First-principles data

DFT-PBEsol predicts that a substitutional lead impurity at the indium site (Pb_In) in InBr (indium(I) bromide) [Cmcm, no. 63] (1 out of 12) has a unit-cell edge length a of 4.430 Å, a length of lattice vector b of 11.95 Å, a c of 4.543 Å, a ⟨dNN⟩ (dopant site, 9-fold coordination) of 3.267 Å and a ΔV_atom/V_atom of -1.135 %.